Computed values

Q: What does WC give for ordered Hf0.5Zr0.5GeO4 [I-4]?
A: The mean electron mass is 0.79 m_e.

Q: What does PBE give for Sc4InB2N7 [Cm] (biaxially strained by -1% in the (001) plane)?
A: The mean electron mass is 0.60 m_e.

Q: What does LDA give for ordered CaSn0.5Ge0.5F4 [P4mm] (using the Sr2SnGeF8 cell parameters)?
A: The mean electron mass is 0.82 m_e.

Task: estimate the PBE result for magnesium aluminate (MgAl2O4) [R3m] (biaxially strained by -1% in the (0001) plane).
Answer: mean electron mass 0.37 m_e

Q: What does rev-vdW-DF2 give for ordered Sn0.25Ge0.75Se [Pm] (biaxially strained by +1.5% in the (001) plane) (remark: doubtful)?
A: The mean electron mass is 0.39 m_e.

Q: What does rev-vdW-DF2 give for Sn3PtSe8 [C2/m] (biaxially strained by +0.5% in the (001) plane)?
A: The mean electron mass is 0.35 m_e.

Q: What does GFN1-xTB (tight binding) give for WSSe [P-3m1] ((0001) biaxial strain, ε∥ = +2%, ε⊥ = 0)?
A: The mean electron mass is 0.62 m_e.

Task: estimate the RPBE result for tetragonal Ruddlesden-Popper Sr3Hf2O7 [I4/mmm].
Answer: mean electron mass 0.50 m_e

Task: estimate the revPBE result for HgBeS2 [P3m1].
Answer: mean electron mass 0.16 m_e

Task: estimate the PBEsol result for NaInI2O6 [Pc] (remark: doubtful: the cell's symmetry or starting geometry may have kept it from a lower structure).
Answer: mean electron mass 1.13 m_e

Task: estimate the PBE result for tetragonal potassium hexachlorostannate (uniaxially strained by +1.5% along [001]).
Answer: mean electron mass 0.72 m_e

Q: What does r2SCAN give for CdSnMgO3 [P4mm]?
A: The mean electron mass is 0.38 m_e.

Q: What does PBE give for α-cristobalite-like carbon dioxide?
A: The mean electron mass is 1.03 m_e.

Q: What does LDA give for HgBe3S2Se2 [Pmm2] (biaxially strained by +2% in the (010) plane)?
A: The mean electron mass is 0.24 m_e.

Task: estimate the LDA (VWN) result for ordered PbS0.25Se0.5Te0.25 [C2/m] (uniaxial strain ∥ [010]: +2%, transverse dimensions constant) (remark: doubtful: the gap is so narrow that the bands may be inverted).
Answer: mean electron mass 0.12 m_e

Task: estimate the PBE+D3(BJ) result for In3GaTeSe3 [P3m1] (+1% uniaxial strain along [0001]).
Answer: mean electron mass 0.08 m_e

Q: What does SCAN give for AlBN2 [R3m] (+1% uniaxial strain along [0001])?
A: The mean electron mass is 0.42 m_e.

Q: What does PBEsol give for Ga2Al2P3As [Amm2] (+3.6% shear strain between [001] and [010]) (remark: doubtful: the result may have an error that comes from the set-up or the analysis)?
A: The mean electron mass is 0.30 m_e.

Q: What does WC give for AgCuZrS3 [Cmcm]?
A: The mean electron mass is 0.37 m_e.

Task: estimate the BLYP result for AuAlC2O6 [R-3] (remark: doubtful).
Answer: mean electron mass 0.93 m_e

Q: What does revPBE give for PbCuOF [P4/nmm]?
A: The mean electron mass is 0.46 m_e.

Task: estimate the PBEsol result for zinc tetraphosphide (ZnP4) [P41212] (uniaxially strained by -2.4% along [100]) (remark: doubtful).
Answer: mean electron mass 0.55 m_e

Task: estimate the r2SCAN result for BaMgSn2O6 [P4/mmm].
Answer: mean electron mass 0.22 m_e

Q: What does PBE give for SnSi9 [I-4] (remark: doubtful)?
A: The mean electron mass is 0.27 m_e.

Q: What does PBEsol give for ordered CdSe0.8Te0.2 [Imm2] (remark: doubtful: the gap is so narrow that the bands may be inverted)?
A: The mean electron mass is 0.04 m_e.

Task: estimate the PBEsol result for Mg5Zn2O7 [R-3m] (uniaxial strain ∥ [11-20]: -2.25%, transverse dimensions constant).
Answer: mean electron mass 0.34 m_e

Task: estimate the PBEsol result for Lu2O3 [P-3m1] (on the lattice of La2O3).
Answer: mean electron mass 0.29 m_e

Task: estimate the optB88-vdW result for α-berlinite (aluminum phosphate) (under +2.4% shear between [1-100] and [11-20]).
Answer: mean electron mass 0.54 m_e

Task: estimate the GLLB-SC result for ordered Cd0.75Zn0.25Te0.5Se0.5 [Cmm2].
Answer: mean electron mass 0.10 m_e

Q: What does r2SCAN give for Ba3Sn2TiO9 [P4/mmm] (biaxially strained by +1.6% in the (100) plane)?
A: The mean electron mass is 0.26 m_e.

Task: estimate the PBE result for NaCuO [I4/mmm] (-3% biaxial strain in the (100) plane).
Answer: mean electron mass 0.62 m_e

Task: estimate the LDA result for chalcopyrite MgSiAs2 [I-42d].
Answer: mean electron mass 0.34 m_e